At the SevenNet-0 (machine-learned potential) level, Al2 Ga3 P4 Sb1 (R3m) (biaxial ε_∥ = -0.75%, (11-20) plane) shows an energy relative to the unstrained cell of 0.896 meV/atom and a mean in-plane stress, positive in tension of -0.866 GPa. According to r²SCAN, Ni1 O4 V1 (P2/c) (-0.75% uniaxial strain parallel to [010]) has a lattice constant a of 4.323 Å, a lattice constant b of 5.333 Å, a lattice constant c of 4.802 Å, a density of 5.209 g/cm³, a mean distance to the nearest neighbour of 1.824 Å and a shortest distance from Ni to its first shell of neighbours of 1.901 Å. According to r²SCAN, Ca2 Cd1 O3 (P-3m1) has a bulk modulus of 126 GPa. At the TM level, Al2 Mg6 Sr1 (P4/mmm) shows a volume of 23.6 Å³ per atom. At the r²SCAN level, Bi4 Co1 P4 Rh3 (P1) (biaxial ε_∥ = -2%, (100) plane) shows an energy relative to the unstrained cell of 13.13 meV/atom and a mean in-plane stress, positive in tension of -5.524 GPa. At the PBEsol+DMFT level, Mn1 Os4 V5 (P4/mmm) (in the V5MnFe4 lattice) shows a largest lasting moment of a d shell in the paramagnet of 0.279 μB, a largest instantaneous moment of a d shell of 1.882 μB and a mass enhancement of the quasiparticles of 1.244. In experiments on Mn2VAl (Fm-3m), the ordered moment is 1.5 μB (L21, for Mn, 298 K, neutron powder diffraction). At the vdW-DF-cx level, Heusler Mn2VAl (remark: doubtful) shows a density of states within about 0.2 eV of the Fermi level of 0.737 states/eV per atom, a mean Fermi velocity of 2.201 10⁵ m/s, a spin polarisation near the Fermi level of -87.87 % and a largest spin moment on one atom of 1.304 μB. According to GGA-PBEsol, LaMnTiSi2 (I-4m2) has a density of states within about 0.2 eV of the Fermi level of 0.587 states/eV per atom, a spin polarisation near the Fermi level of -52.84 %, a largest spin moment on one atom of 2.068 μB, a magnetocrystalline anisotropy (positive for an easy axis) of 0.018 meV/atom, a magnetocrystalline anisotropy per volume (positive for an easy axis) of 0.161 MJ/m³ and an orbital moment of the most magnetic element of 0.025 μB. According to GGA-PBEsol, Fe2 Ni3 V1 (P4/mmm) (biaxial ε_∥ = +0.8%, (001) plane) has a net magnetic moment of 1.04 μB per atom. At the r²SCAN level, Li8 Pt1 (I4/mmm) shows a density of states within about 0.2 eV of the Fermi level of 0.371 states/eV per atom. At the PET-MAD-S 1.6 (machine-learned potential) level, As4 Ga7 P1 Sb2 (R3m) shows a shear modulus (Hill average) of 37.88 GPa, a Young's modulus (Hill average) of 93.98 GPa, an elastic constant C11 of 115.5 GPa, an elastic constant C12 of 34.97 GPa, an elastic constant C13 of 28.51 GPa and an elastic constant C33 of 128.2 GPa. At the GGA-PBEsol level, MgGa2SnN4 (Pmm2) shows a hole mass (harmonic mean over directions) of 0.234 m_e. At the HSE level, NpIr2Si2 (P4/nmm) (+0.75% uniaxial strain along [001]) (remark: not the ground state) shows a net magnetic moment of 0.79 μB per atom. According to HSE06+D3(BJ), C4H3F2N (Pbca) (pressurized to 1 GPa) has a calculated smallest direct gap of 4.609 eV. At the GGA-PBEsol level, As2 Ba1 Zr1 (P6_3/mmc) shows a density of states within about 0.2 eV of the Fermi level of 0.207 states/eV per atom. At the GGA-PBEsol level, Ag1 Al1 Cd2 Se4 (P1) (P1 chemical order, 54% hetero-pairs) shows a volume of 26.2 Å³ per atom. According to r²SCAN, In4GaAsSb4 (Imm2) (-1.6% biaxial strain in the (001) plane) (remark: doubtful) has an energy relative to the unstrained cell of 3.812 meV/atom. At the GGA-PBEsol level, Co7 Pb1 (I4/mmm) (remark: without LO-TO splitting) shows a highest zone-center phonon frequency of 265 cm⁻¹. At the SCAN level, Mg3 Te4 Y1 (Cmmm) shows a reflectance at 589 nm of 19.34 %, a refractive index at 589 nm of 2.549, an extinction coefficient at 589 nm of 0.214, a refractive index at 193 nm of 1.380 and an extinction coefficient at 193 nm of 2.371. According to HSE, K1 Li4 Rb3 Te4 (Fmm2) has a calculated band gap of 3.11 eV. At the PET-OMat-S (machine-learned potential) level, LaPtGa3 (I4mm) shows a lowest optical phonon at the zone centre (negative if imaginary) of 58.87 cm⁻¹. At the r²SCAN level, Al2 Hf2 O7 (C2/m) shows a formation energy of -3.31 eV per atom. At the LDA level, Bi3 Ca7 O2 (I4/mmm) shows a formation energy of -1.76 eV per atom. According to MS2, Mg1 S2 Zn1 (Pmc2_1) (-2.4% uniaxial strain parallel to [010]) has a mean electron effective mass of 0.24 electron masses.